Calculations on MgAlB4 (Immm, #71) with DFT (r2SCAN) yield a net spin moment of 0.00 μB/atom.
With DFT (r2SCAN), we obtain for MnNiZn (Cmcm, #63) a net spin moment of 0.00 μB/atom.
Calculations on CaB6 (calcium boride) (Pm-3m, #221) with DFT (r2SCAN) yield a net spin moment of 0.00 μB/atom.
With DFT (r2SCAN), we obtain for V4O9 (Pnma, #62) a net spin moment of 0.15 μB/atom.
Calculations on In3Sn3ReSi2O9 (R3m) with r2SCANh yield a net spin moment of 0.00 μB/atom.
With DFT (r2SCAN), we obtain for USi2 (I41/amd) (remark: the magnetic order is undecided) a net spin moment of 0.00 μB/atom.
With DFT (r2SCAN), we obtain for Ca6Ti3Ta5N14 (P-3m1) a net spin moment of 0.00 μB/atom.
Calculations on ordered Ga0.5Al0.5SiSe (P-3m1, #164) with r2SCAN+D4 yield a net spin moment of 0.00 μB/atom.